Simulation summary

crystal & symmetry & theory & result \\
\hline
Cs2AgBaBr5 & Cmc21, #36 & r2SCAN+rVV10 shifted to the HSE06 gap & refractive index at long wavelengths 1.76; electronic permittivity 3.10; refractive index at 589 nm 1.79; birefringence at long wavelengths 0.025; birefringence at 589 nm 0.029; Abbe number 31 \\
FrBr4 & P21/c, #14 & r2SCAN+rVV10 & mean Bader basin volume (Fr) 41.4 Å³; mean Bader basin volume (Br) 36.2 Å³ \\
Ac6WO12 & R-3, #148 & r²SCAN & field gradient Vzz (Ac) -42.2 ×10²¹ V/m²; field gradient's asymmetry (Ac) 0.62; field gradient Vzz (W) 14.1 ×10²¹ V/m²; field gradient's asymmetry (W) 0.00 \\
Sr4RhAg & C2/c, #15 & r²SCAN & states at the Fermi level 0.58 per eV per atom \\